Calculated properties

Calculations on the BaNCSCl(010) surface (No. 11) (d_slab = 9.3 Å) with HSE06@PBE yield a calculated band gap Eg of 5.25 eV. Calculations on the Hf₂CN(010) surface (No. 59) (d_slab = 9.1 Å) with GGA-PBEsol yield a surface formation energy of 1.81 J m⁻². Calculations on ordered CdS₀.₆Te₀.₄ (No. 119) with GGA-PBE (remark: without LO-TO splitting) yield a highest phonon wavenumber at q = 0 (without LO–TO splitting) of 251 cm^-1. Calculations on the bismuth triselenide(100) surface (No. 62) (d_slab = 17.5 Å) with GGA-PBE yield an E_vac − E_CBM of 4.37 eV. Calculations on a (110)-oriented film of aluminum antimonide (roughly 8 Å in thickness, outermost Sb sites occupied by As) with PBEsol+D3(BJ) yield an electronic DOS in a window of about ±0.2 eV centered on the Fermi energy of 0.254 states/eV per atom. With EAM (force field), we obtain for the (110) surface of L10 NiFe (P4/mmm) (14.0 Å film) a surface formation energy of 1.90 J m⁻². With r²SCAN, we obtain for tellurium (No. 221) an electronic DOS in a window of about ±0.4 eV centered on the Fermi energy of 0.557 states/eV per atom. With HSE06@PBE, we obtain for a (100) slab of gallium aluminum phosphide (GaAl₂P₃) (No. 119) (d_slab = 5.8 Å) an E_vac − E_CBM of 4.87 eV. With LAK, we obtain for the tin(II) fluoride(111) surface (No. 225) (d_slab = 13.4 Å) an ionisation energy of 5.66 eV. With GGA-PBEsol, we obtain for a neutral Nb vacancy defect (next to 2 C and 4 N) in WNb₂CN₂ (No. 38) (30 atoms per supercell, pure elements as reference) a formation energy E_f of 4.30 eV. With PBE+D3(BJ), we obtain for a neutral O interstitial in WMoO4 (P-6m2) (24-atom cell, from the pure elements) a formation energy E_f of 2.82 eV. Calculations on platinum cobalt oxide (PtCoO₂) (No. 166) with GGA-PBE (remark: doubtful: the average over energy may be far from the value at the Fermi level itself, and can even change the other way) yield an electronic DOS in a window of about ±0.4 eV centered on the Fermi energy of 0.294 states/eV per atom. Calculations on CuO (P42/mmc) with GGA-PBE yield a heat of formation of -0.56 eV per atom. Experiment gives CuO (tenorite, C2/c) a formation enthalpy of -0.8089 eV/atom (298.15 K). With GGA-PBEsol, we obtain for a (110) slab of yttrium scandium arsenide (YScAs₂) (No. 123) (d_slab = 11.2 Å) a calculated band gap Eg of 0.00 eV. With GGA-PBEsol, we obtain for the Ge₃C(112̄0) surface (No. 156) (d_slab = 5.4 Å) (remark: doubtful) an electronic DOS in a window of about ±0.2 eV centered on the Fermi energy of 0.240 states/eV per atom. With r2SCAN+rVV10, we obtain for nickel platinum oxide (Ni₃PtO₈) (No. 164) (remark: doubtful: it includes the strain energy of another functional's geometry) an alloy formation enthalpy from the P3̄m1 parent compounds NiO₂ and PtO₂ of 23.74 meV/atom. With r2SCAN+D3(BJ), we obtain for lead tin iodide (PbSnI₆) (No. 146) a cell volume per atom of 42.3 Å³/atom. Calculations on Mo at the Nb position in lithium hexafluoroniobate (No. 148) (substituted fraction x = 1/4) with HSE06@PBE yield a calculated widest band gap in the vicinity of the Fermi level of 4.446 eV, a calculated E_gap (HOMO-LUMO) of 2.150 eV, a total spin moment per cell of 1 Bohr magnetons and a maximum local spin moment of 0.812 Bohr magnetons. Calculations on a (010) slab of Nb-Mo compound NbMo (No. 65) (d_slab = 9.2 Å) with GGA-PBE yield a mean NN distance of 2.732 Å, a slab thickness d between the centres of the outermost atoms of 6.914 Å and a shortest nearest-neighbor distance of 2.686 Å. With LDA (VWN), we obtain for a (111)-oriented film of iron (thickness ≈ 7 Å) a total magnetic moment per atom of 2.22 μ_B/atom. With GGA-PBEsol, we obtain for yttrium scandium boride (YSc₃B₈) (No. 191) a cell volume per atom of 10.4 Å³/atom. With PET-OMAD-S (machine-learned potential), we obtain for tin titanium oxide (SnTiO₄) (No. 109) a cell volume per atom of 11.3 Å³/atom. Calculations on Bi substituting for Cd (site 2 of 2) in MgCd2ZnSe4 (P1) (1 in 8) with GGA-PBEsol yield a cell length a of 4.214 Å, a lattice parameter b of 7.354 Å, a c lattice constant of 7.272 Å, an average bond length at the dopant site (4 nearest neighbors) of 2.868 Å and a change in cell volume per atom of 1.698 %. With GGA-PBEsol, we obtain for the ordered In₀.₄Ga₀.₄Al₀.₂P(010) surface (No. 44) (d_slab = 7.9 Å) an E_vac − E_CBM of 4.22 eV.